tetragonal TiAlN₂(001) [rock salt (100)] on top of rhombohedral Bi₂Se₃(0001) | r2SCAN+rVV10 | shortest interatomic distance across the interface: 2.79 Å | interface dipole (ID): -2.70 eV
RhGa in contact with CdS(0001) | r2SCAN meta-GGA | specific interface energy γ_i: 0.88 J m⁻²
cubic HfW₂(110) on top of monoclinic Cu₂GeS₃(010) | r2SCAN+rVV10 | shortest interatomic distance across the interface: 2.30 Å | interface dipole (ID): -0.60 eV
monolayer PdSe2 on ZrSiS | r2SCAN+rVV10 | unrelaxed work of separation W_sep: 0.305 J m⁻² | interlayer spacing at the contact: 2.995 Å | work function Φ of the contact: 4.873 eV | vacuum-level shift ΔE_vac upon sheet adsorption: -0.013 eV
Fm-3m Ag(100) on P4mm PbTiO3(100) | r2SCAN+rVV10 (remark: this method failed a lab check: work of separation) | ideal work of separation: 1.07 J m⁻²
bcc Mo(110)/cubic Th₃P₄(110) | r2SCAN+rVV10 with HSE06 band edges (remark: this method failed a lab check: a barrier's change between two metals on one substrate) | n-type Schottky barrier height: -0.23 eV | p-type Schottky barrier height: 0.77 eV
orthorhombic TiGe₂(111) on top of orthorhombic PbZrO₃(100) | r2SCAN+rVV10 | shortest interatomic distance across the interface: 1.83 Å | interface dipole (ID): 0.40 eV
amorphous Hf0.7Ta0.3O2.15 on SiGe3 | dielectric-dependent PBE0 (remark: a learned potential made the glass; this method failed its lab check) | computed energy gap of the insulator: 5.757 eV
MgS–InₓGa₁₋ₓAs (x = 0.1875) heterointerface on a (110) MgS substrate | HSE06 + spin-orbit coupling (remark: this method failed a lab check: barrier for electrons) | CBM of the second layer relative to the first layer: -0.710 eV
PdTe₂ in contact with ZnTe(001) | r2SCAN meta-GGA | specific interface energy γ_i: 0.69 J m⁻²
TiGa₃ in contact with GaN(0001̄) | r2SCAN with HSE06 band edges (remark: this method failed its lab check) | n-type Schottky barrier height: 0.57 eV | p-type Schottky barrier height: 2.58 eV
β-(InₓGa₁₋ₓ)₂O₃ (x = 0.125)–β-(AlₓIn₁₋ₓ)₂O₃ (x = 0.75) heterointerface on a (2̄01) β-Ga₂O₃ substrate | a dielectric-dependent hybrid + spin-orbit coupling | CBM of the second layer relative to the first layer: 1.036 eV | computed E_g(first layer): 4.871 eV | computed E_g(second layer): 6.107 eV